First-principles data

According to r2SCAN, AlAgBa (P21/c, No. 14) has an interband ε2 at 3 eV of 8.7 and an interband ε2 at 5 eV of 3.6.
At the r2SCAN level, Zn5Pd7Y (Imm2, No. 44) shows an interband ε2 at 3 eV of 13 and an interband ε2 at 5 eV of 4.9.
At the r2SCAN level, Ni4GaGe3 (Cm) shows an interband ε2 at 3 eV of 12 and an interband ε2 at 5 eV of 13.
According to r2SCAN, Al4InAg3Sr2 (P-4m2, No. 115) has an interband ε2 at 3 eV of 11 and an interband ε2 at 5 eV of 4.1.
At the r2SCAN level, Sc8RuCu2 (C2/m) shows an interband ε2 at 3 eV of 13 and an interband ε2 at 5 eV of 6.2.
According to r2SCAN, InMg5 (Cmmm, No. 65) has an interband ε2 at 3 eV of 4.0 and an interband ε2 at 5 eV of 0.77.
According to r2SCAN, PtPd6Ni (P4/mmm, No. 123) has an interband ε2 at 0.5 eV of 117, an interband ε2 at 0.75 eV of 62, an interband ε2 at 1 eV of 46, an interband ε2 at 1.25 eV of 37, an interband ε2 at 1.5 eV of 31 and an interband ε2 at 2 eV of 18.
At the r2SCAN level, Pt2AsO6 (P42/mnm, No. 136) shows an interband ε2 at 0.5 eV of 11, an interband ε2 at 0.75 eV of 5.2, an interband ε2 at 1 eV of 7.6, an interband ε2 at 1.25 eV of 11, an interband ε2 at 1.5 eV of 9.5 and an interband ε2 at 2 eV of 6.6.
According to r2SCAN, Cd3Gd (P63/mmc, No. 194) has an interband ε2 at 3 eV of 9.8 and an interband ε2 at 5 eV of 6.3.
According to r2SCAN, Sc6InGa (P4/mmm) has an interband ε2 at 3 eV of 9.0 and an interband ε2 at 5 eV of 9.2.
At the r2SCAN level, MnRh (Cmmm) shows an interband ε2 at 0.5 eV of 67, an interband ε2 at 0.75 eV of 52, an interband ε2 at 1 eV of 43, an interband ε2 at 1.25 eV of 41, an interband ε2 at 1.5 eV of 44 and an interband ε2 at 2 eV of 34.
At the r2SCAN level, CaAu8 (I4/mmm) shows an interband ε2 at 0.5 eV of 152, an interband ε2 at 0.75 eV of 70, an interband ε2 at 1 eV of 31, an interband ε2 at 1.25 eV of 15, an interband ε2 at 1.5 eV of 9.5 and an interband ε2 at 2 eV of 7.2.
At the r2SCAN level, ZrHfSi (Fmmm, No. 69) shows an interband ε2 at 0.5 eV of 46, an interband ε2 at 0.75 eV of 32, an interband ε2 at 1 eV of 30, an interband ε2 at 1.25 eV of 26, an interband ε2 at 1.5 eV of 22 and an interband ε2 at 2 eV of 18.
According to r2SCAN, beta-pyrochlore Os2RbO6 has an interband ε2 at 3 eV of 5.0 and an interband ε2 at 5 eV of 2.4.
According to r2SCAN, Ga4InPt3Sr2 (P-4m2, No. 115) has an interband ε2 at 0.5 eV of 58, an interband ε2 at 0.75 eV of 41, an interband ε2 at 1 eV of 30, an interband ε2 at 1.25 eV of 27, an interband ε2 at 1.5 eV of 20 and an interband ε2 at 2 eV of 14.
According to r2SCAN, Ni2IrSb (P4/mmm) has an interband ε2 at 0.5 eV of 25, an interband ε2 at 0.75 eV of 30, an interband ε2 at 1 eV of 40, an interband ε2 at 1.25 eV of 39, an interband ε2 at 1.5 eV of 34 and an interband ε2 at 2 eV of 33.
According to r2SCAN, Sc3Ir2 (P-3m1) has an interband ε2 at 0.5 eV of 45, an interband ε2 at 0.75 eV of 32, an interband ε2 at 1 eV of 20, an interband ε2 at 1.25 eV of 12, an interband ε2 at 1.5 eV of 8.7 and an interband ε2 at 2 eV of 21.
At the r2SCAN+rVV10 level, AuPt2Ba6 (P-31m, No. 162) shows an interband ε2 at 3 eV of 1.9 and an interband ε2 at 5 eV of 3.8.
At the r2SCAN level, SrYAgSn (F-43m) shows an interband ε2 at 0.5 eV of 26, an interband ε2 at 0.75 eV of 16, an interband ε2 at 1 eV of 15, an interband ε2 at 1.25 eV of 18, an interband ε2 at 1.5 eV of 23 and an interband ε2 at 2 eV of 17.
According to r2SCAN, IrCo2Pa (P4/mmm, No. 123) has an interband ε2 at 3 eV of 27 and an interband ε2 at 5 eV of 17.
At the r2SCAN level, SnIr2Ti2 (P4/mbm, No. 127) shows an interband ε2 at 0.5 eV of 45, an interband ε2 at 0.75 eV of 45, an interband ε2 at 1 eV of 46, an interband ε2 at 1.25 eV of 45, an interband ε2 at 1.5 eV of 31 and an interband ε2 at 2 eV of 28.
At the r2SCAN+rVV10 level, NbCoTe5 (Cmcm, No. 63) shows an interband ε2 at 3 eV of 13 and an interband ε2 at 5 eV of 7.7.
At the r2SCAN level, alpha-cerium metal shows an interband ε2 at 3 eV of 22 and an interband ε2 at 5 eV of 4.6.
At the r2SCAN level, Cu4NaSb2 (R-3m, No. 166) shows an interband ε2 at 0.5 eV of 8.4, an interband ε2 at 0.75 eV of 7.9, an interband ε2 at 1 eV of 6.8, an interband ε2 at 1.25 eV of 4.4, an interband ε2 at 1.5 eV of 7.9 and an interband ε2 at 2 eV of 12.
At the r2SCAN level, MoNi4Cu2 (Cmmm) shows an interband ε2 at 3 eV of 14 and an interband ε2 at 5 eV of 7.3.
At the r2SCAN+rVV10 level, Bi2SnGa2 (I4/mmm, No. 139) shows an interband ε2 at 0.5 eV of 105, an interband ε2 at 0.75 eV of 89, an interband ε2 at 1 eV of 65, an interband ε2 at 1.25 eV of 62, an interband ε2 at 1.5 eV of 67 and an interband ε2 at 2 eV of 27.
According to r2SCAN, ZnCu2Mn (Fm-3m, No. 225) has an interband ε2 at 0.5 eV of 32, an interband ε2 at 0.75 eV of 12, an interband ε2 at 1 eV of 7.1, an interband ε2 at 1.25 eV of 22, an interband ε2 at 1.5 eV of 10 and an interband ε2 at 2 eV of 4.2.
According to r2SCAN, Ca2NiPt3Ge4 (P-4m2) has an interband ε2 at 3 eV of 6.1 and an interband ε2 at 5 eV of 6.1.
According to r2SCAN, CuPd8Ca3 (R3m, No. 160) has an interband ε2 at 3 eV of 10 and an interband ε2 at 5 eV of 5.0.
At the r2SCAN level, Pt2IrNb3 (P4/mmm, No. 123) shows an interband ε2 at 0.5 eV of 54, an interband ε2 at 0.75 eV of 40, an interband ε2 at 1 eV of 32, an interband ε2 at 1.25 eV of 32, an interband ε2 at 1.5 eV of 34 and an interband ε2 at 2 eV of 31.
At the r2SCAN level, AgFe4Zr5 (P4/mmm, No. 123) shows an interband ε2 at 0.5 eV of 74, an interband ε2 at 0.75 eV of 57, an interband ε2 at 1 eV of 40, an interband ε2 at 1.25 eV of 32, an interband ε2 at 1.5 eV of 25 and an interband ε2 at 2 eV of 20.
According to r2SCAN, vanadium-gallium (V3Ga) (Cmcm, No. 63) has an interband ε2 at 3 eV of 26 and an interband ε2 at 5 eV of 8.6.